gas-phase dissociation Mo(tBu)Cl5⁺ (rearranged) → MoCl5 + tBu⁺ by ωB97M-V//ωB97X-D3(BJ) (remark: not checked against measurements) → energy of dissociation at 0 K 0.57 eV
gaseous LuCl, name: lutetium monochloride by CCSD(T)//ωB97X-D3(BJ) (remark: not checked against measurements) → VIE 7.14 eV, first adiabatic ionization energy 7.12 eV
W substituting for Si at the coincidence interface of tetragonal WSi₂(110) with N-terminated TiN(111), single antisite per 0.71 nm², domain-matched 4:9 in surface cells, rotated 0.2°, residual strain of 1.2% and 0.4% in the TiN by r2SCAN (remark: not checked against measurements; an idealized interface, with no sites tried inside the TiN) → E_seg,FS (antisite, bulk WSi₂ substitutional site to WSi₂ fracture surface, negative if bound) -4.17 eV
amorphous HfO₂ surface bearing 6.7 OH groups per nm², reaction O-H* + Hf(MeCp)2Me(OMe) → O-Hf(MeCp)2(OMe)* + CH4 (Hf(MeCp)2Me(OMe) = methoxo(methyl)bis(methylcyclopentadienyl)hafnium) at a full inhibitor layer of bis(dimethylamino)dimethylsilane (bound by SiMe2(NMe2)2 + H* → SiC4H12N* + C2H7N; 1.7 per nm²), less one molecule per cell,, lateral cell area 1.19 nm², under 10 Pa of gas by transition-state theory on r2SCAN+rVV10 (remark: not checked against measurements; a spectator ligand has slipped on or left its metal; one patch of a glass that a learned potential made; with estimated vibrations) → lg(r_net / s⁻¹) per site, competing pathways excluded, T = 150 °C -8.7, lg(r_net / s⁻¹) per site, competing pathways excluded, T = 250 °C -7.4, lg(r_net / s⁻¹) per site, competing pathways excluded, T = 350 °C -7.0
bond scission in CHCHCH* to give C₂H₂* and CH* on the NiSi(111) slab terminated by Ni and Si and precovered with silicon at 13.0 atoms/nm², simulation cell of 1.16 nm² in the surface plane by harmonic transition-state theory on optB88-vdW//rev-vdW-DF2 (remark: the same calculation in rev-vdW-DF2 missed its lab check on clean surfaces' barriers) → 200 °C forward rate constant, log10(k/s⁻¹) -4.3, 300 °C forward rate constant, log10(k/s⁻¹) -1.2, 400 °C forward rate constant, log10(k/s⁻¹) 0.9, log10 of the backward rate constant in site⁻¹ s⁻¹ at 300 °C and unit coverages 1.2
body-centered cubic W, migration of the nitrogen interstitial, path: the lowest for long-range travel by PBEsol (remark: this method missed its lab check) → Em(ΔV/V0 = -1.5%, hydrostatic strain) 0.841 eV, Em(ΔV/V0 = +1.5%, hydrostatic strain) 0.747 eV, diffusion barrier with -2% equibiaxial strain applied in the (110) plane (most favourable orientation) 0.884 eV, diffusion barrier with +2% equibiaxial strain applied in the (110) plane (most favourable orientation) 0.878 eV, activation energy for migration in the most favorable orientation, uniaxially stressed along [100] to -1% strain 0.832 eV, activation energy for migration in the most favorable orientation, uniaxially stressed along [100] to +1% strain 0.935 eV
orthorhombic (Pca2_1) Hf₀.₅Zr₀.₅O₂(111) ferroelectric capacitor with Co(0001) electrodes at zero bias, 6 cation planes thick, ordered alloy, hcp Co strained to fit the film, abrupt single-domain model, polarization counted from cubic fluorite, at the interface that the polarization points away from by r2SCAN+rVV10 (remark: not checked against measurements) → distance along the interface normal from the film's last cations to the 1st electrode layer 2.77 Å, first-layer buckling of the electrode 0.40 Å, electrode Bader charge (half nearest the interface) 1.58 e/nm², mean magnetic moment in the electrode's first plane 1.80 μB, ⟨q_Bader⟩ of the film's outermost O atoms -1.28 e, Δz_max of the film's O beyond its outermost cations 1.27 Å
a-Ga-Zn-O (cation ratio Ga:Zn = 1:1), O atom (bonded to 1 Ga and 2 Zn; 2.51 Å from the defect) at interstitial H (charge +1; as a hydroxyl; nearest metals Zn at 2.3 Å, Zn at 2.4 Å, Zn at 2.5 Å, Zn at 2.8 Å and Zn at 3.2 Å) by HSE06 on r2SCAN geometries (remark: such values missed their lab check; a learned potential made the glass; the sign means little, as η is near 1) → ¹⁷O quadrupole coupling constant (C_Q) -4.49 MHz
initially bare rutile TiO2(110), after adsorbing 2.6 HBr per nm², 1.15 nm² cell by r2SCAN+rVV10 (remark: from a provisional projection; sensitive to the slab's thickness) → average H–O ICOHP of added H bonded to 1 O -9.11 eV, mean ICOBI per H–O bond, added H with 1 O neighbors 0.74
the reaction MoHF4* + H* → MoF4* + H2* on Mo(110) by RPBE//rev-vdW-DF2 (remark: this method puts whole depositions too far uphill) → ΔE_rxn (species adsorbed separately) 0.56 eV
HfO₄Zr (space group Pc, No. 7), magnesium dopant on a hafnium site, ordered alloy, lowest-energy configuration for each charge state by DD-r2SCAN (remark: the supercell may bias an open shell's anisotropy; not checked against measurements) → lowest of the three principal elastic dipole components, charge -1, Fermi level pinned to the VBM (positive = lattice dilation) -2.0 eV, intermediate principal value of the elastic dipole tensor (positive = expansive) for charge state -1, Fermi level at the VBM 2.6 eV, largest principal value of the elastic dipole tensor in charge state -1 with the Fermi level at the VBM (positive for lattice expansion) 5.1 eV
InAs (F-43m) at a substitutional Bi doping level of 5.6×10²⁰ cm⁻³ (As-site dopant fraction x = 3.12%), periodically repeated neutral impurity, at the pure host's r2SCAN+rVV10 lattice constants, SOC not included by HSE06 on r2SCAN geometries (remark: not checked against measurements) → change in VBM energy due to doping, with the host atom cores as reference 0.067 eV, unfolded weight at the valence band edge Ev 95 %, projection of the VBM state onto Bi 6.7 %, EC(doped) − EC(undoped) with the host cores aligned 0.022 eV, unfolded spectral weight of the conduction band minimum 99 %, bismuth character of the conduction band edge 1.2 %
Hf₂Si (space group I4/mcm, No. 140), single-crystalline, specularity parameter p = 0, average over crystal orientations by r2SCAN + spin-orbit coupling + a Boltzmann size-effect model (remark: not checked against measurements; its bulk resistivity comes from a calculation that missed its lab check) → square-wire resistivity at 295 K and 5 nm linewidth 82.3 μΩ-cm, square-wire resistivity at 295 K and 10 nm linewidth 55.1 μΩ-cm, square-wire resistivity at 295 K and 20 nm linewidth 41.1 μΩ-cm, square-wire resistivity at 295 K and 50 nm linewidth 32.9 μΩ-cm
gas-phase dissociation AsH2(OSiMe3) → AsH2 + OSiMe3 by r2SCAN-D4//ωB97X-D3(BJ) (remark: not checked against measurements) → D_0 3.20 eV
amorphous InGaZnO4, O atom (of a hydroxyl; neighbours Ga at 1.89 Å (which has 4 O), Zn at 2.03 Å (4 O); H at 0.984 Å; 0.98 Å from the defect) at interstitial H (charge +1; as a hydroxyl; nearest metals Ga at 2.3 Å, Ga at 2.4 Å, Zn at 2.6 Å, Zn at 2.6 Å and Ga at 2.9 Å) by LAK ΔSCF on r2SCAN geometries (remark: a learned potential made the glass; without the cell's charged background, about 0.2 eV higher per unit of positive charge) → O 1s core-level binding energy shift relative to the O average in the defect-free film 1.60 eV
CHNH₂* → NH₂* + CH* on Co/Si-terminated CoSi(100) by optB88-vdW//rev-vdW-DF2 (remark: the same calculation in rev-vdW-DF2 missed its lab check) → Ea from the adsorbed reactant 1.30 eV
wurtzite GaN (space group P6₃mc, No. 186), hydrogen in an interstitial position next to a zinc dopant on a gallium site, charge 0, C3v symmetry, local vibrational mode: the 2nd highest of 3, 2-fold degenerate by RPBE at r2SCAN's lattice (remark: may lie within the host's longitudinal optical band) → harmonic wavenumber ν̃ 735 1/cm
SiH₂Cl₂(ads) on the mixed Si–Ti termination of C54-TiSi₂(131) (unit cell edges a < b < c) by r2SCAN+rVV10//rev-vdW-DF2 (remark: the same calculation in rev-vdW-DF2 missed its lab check on binding energies; some starts fell apart, so it may be short-lived) → harmonic free energy of adsorption at 10 Pa and 200 °C -0.46 eV, harmonic free energy of adsorption at 10 Pa and 300 °C -0.21 eV, harmonic free energy of adsorption at 10 Pa and 400 °C 0.03 eV
electron-induced cleavage of a free GaH₃(CO) molecule into neutral GaH₃, the CO⁺ fragment ion and 2 outgoing electrons by CCSD(T)//ωB97X-D3(BJ) (remark: not checked against measurements) → minimum energy thermochemically required for the reaction at 0 K 14.28 eV
first intermediate in the aqueous cleavage of the Si-N bond of Si(OH)3-NHSiH3 (a cluster model of silicon nitride) by F⁻, 3 further explicit waters, etchant at 1 mol/L, associative path; at this point: adduct by B3LYP-D4/C-PCM → Si–N distance to the leaving group 1.737 Å, interatomic distance between Si and F in the new bond 1.760 Å, angle θ between the newly formed bond and the bond to the leaving group (LG) 90 degrees
Ru(0001)-(2×2) with 0.25 ML of O in hcp sites, N atom (bonded to 3 C, and to Ru of the surface) of intact adsorbed NMe3, surface coverage 0.99 nm⁻² by PBEsol ΔSCF on r2SCAN+rVV10 geometries (remark: not checked against measurements) → core-level N 1s binding-energy shift (relative to N bonded to 3 C in gaseous NMe3, after adding the adsorbate-free surface's work function) 0.27 eV
Al₂O₃ on InGa₃Zn₂O₈ (both amorphous), O atom (bonded to 1 H at 0.99 Å, 1 Ga at 1.96 Å, 1 Zn at 2.24 Å and 1 In at 2.47 Å; bonded to the added H; 4.0 Å into the amorphous InGa3Zn2O8 from the interface) at W on Ga's site with added H (charge +4; 2.8 Å into the amorphous InGa3Zn2O8 from the interface) in a stack by r2SCAN ΔSCF on HSE06 geometries (remark: atoms' shifts narrowly missed their lab check; one small model of the interface; includes a wider rearrangement of the stack; a lower structure may be missing) → O 1s BE shift vs. the same atom without the defect 2.21 eV
amorphous Si₂N₂O network, one triplet O2 molecule by transition-state theory on r2SCAN on r2SCAN+rVV10 geometries (remark: not checked against measurements; a learned potential made the glass; the search can miss sites where the gas takes an electron or reacts; for the intact gas, which may also react with the glass; uncertain by an order of magnitude or more; a real film may be far more permeable; in some cells the gas is partly an ion, which semilocal DFT favours, or the gas reacts beyond the saddle, or another electronic state may be lower, or some of the gas's spin passes to the glass) → log₁₀[P/(mol m⁻¹ s⁻¹ Pa⁻¹)] for the dilute gas at 25 °C, 5-cell median -79.7, log₁₀[P/(mol m⁻¹ s⁻¹ Pa⁻¹)] for the dilute gas at 200 °C, 5-cell median -56.1, log₁₀[P/(mol m⁻¹ s⁻¹ Pa⁻¹)] for the dilute gas at 400 °C, 5-cell median -44.1, log₁₀[P/(mol m⁻¹ s⁻¹ Pa⁻¹)] for the dilute gas at 900 °C, 5-cell median -31.9
bulk ZnCl2 (space group Pna21), etch reaction ZnCl2(s) + 2 THF(g) → ZnCl2(THF)2(g) by rev-vdW-DF2//r2SCAN+rVV10 (remark: only r2SCAN+rVV10 has a lab check's verdict) → energy of the overall reaction per atom removed -0.07 eV